First-principles data

When PtAgCu2 [I4/mmm] is calculated with EAM (force field) (remark: doubtful: it relaxed to a cell whose proportions differ from the given one's by over 8%), the B0 is 142 GPa.
When Pd6Au5Zn [Immm] is calculated with PET-OMAD-S (machine-learned potential), the B0 is 174 GPa.
When intermetallic Y3CuGa2Al3 [No. 189] is calculated with DFT (PBEsol), the B0 is 87 GPa.
When Sc2Pd3Al [P-3m1] is calculated with DFT (PBEsol), the B0 is 137 GPa.
When K8Na3Tl13 [R-3m] is calculated with DFT (PBEsol), the B0 is 16 GPa.
When Ta2WMo2 [Fmm2] is calculated with DFT (PBEsol), the B0 is 259 GPa.
When Nb2W3MoC6 (niobium tungsten molybdenum carbide) [No. 25] is calculated with DFT (PBEsol), the B0 is 357 GPa.
We ran SevenNet-l3i5 (machine-learned potential) on intermetallic LaPd2Ga [No. 166] and found that its B0 is 95 GPa.
When Ru2IrSi3 (ruthenium iridium silicide) [No. 123] is calculated with PET-OMAD-S (machine-learned potential), the B0 is 257 GPa.
When intermetallic MoCo4 [No. 12] is calculated with DFT (PBEsol), the B0 is 250 GPa.
We ran SevenNet-0 (machine-learned potential) on Ag3 Na1 O14 Te4 [No. 12] and found that its B0 is 101 GPa.
When Hf3TiCrN4 [Cm] is calculated with SevenNet-l3i5 (machine-learned potential), the B0 is 187 GPa.
When HfSn2PtSe8 [Cm] is calculated with PET-OMAD-S+D3(BJ) (machine-learned potential), the B0 is 44 GPa.
We ran SevenNet-l3i5 (machine-learned potential) on intermetallic Y6GaSn2 [No. 189] and found that its B0 is 59 GPa.
When intermetallic Hf3AuCu2Zn3 [No. 189] is calculated with DFT (PBEsol), the B0 is 142 GPa.
We ran r2SCAN meta-GGA on RbAuS2 (rubidium gold sulfide) [No. 127] and found that its B0 is 28 GPa.
When intermetallic Hf2Co2In [No. 127] is calculated with DFT (PBEsol), the B0 is 156 GPa.
When Ag1 Ce1 Cu1 K2 S4 [No. 8] is calculated with PET-OMat-S (machine-learned potential), the B0 is 31 GPa.
We ran PET-MAD-S 1.6 (machine-learned potential) on Ti10B3C3Si4 [P2/m] and found that its B0 is 157 GPa.
We ran DFT (PBEsol) on intermetallic Mg3ZnIn [No. 12] and found that its B0 is 46 GPa.
We ran DFT (PBEsol) on Pd7InSb2 [I4/mmm] and found that its B0 is 152 GPa.
We ran SevenNet-0 (machine-learned potential) on Ta2V2Si4As3P [I4mm] and found that its B0 is 140 GPa.
When Al3 In1 P3 Sb1 [No. 6] is calculated with DFT (PBEsol), the B0 is 70 GPa.
We ran MACE-MPA-0 (machine-learned potential) on intermetallic Ni8Cu3 [No. 12] and found that its B0 is 177 GPa.
We ran MACE-MPA-0 (machine-learned potential) on BaIr2As2 (barium iridium arsenide) [No. 139] and found that its B0 is 82 GPa.
When intermetallic Ti2TaIr [No. 123] is calculated with DFT (PBEsol), the B0 is 195 GPa.
We ran SevenNet-0 (machine-learned potential) on intermetallic Sc4CuAuAg6 [No. 107] and found that its B0 is 89 GPa.
We ran r2SCAN meta-GGA on Sr2Cu2BiSb (strontium copper bismuth antimonide) [No. 12] and found that its B0 is 50 GPa.
We ran EAM (force field) on intermetallic NiCu3Al6 [No. 156] and found that its B0 is 88 GPa.
We ran DFT (PBEsol) on Ba2SrMgSi2 [Pmc21] and found that its B0 is 33 GPa.
We ran PET-OMat-S (machine-learned potential) on TaNbPt2Si2 (tantalum niobium platinum silicide) [No. 31] and found that its B0 is 216 GPa.
We ran DFT (PBEsol) on HfZr3Mo2Si4 (hafnium zirconium molybdenum silicide) [No. 38] and found that its B0 is 178 GPa.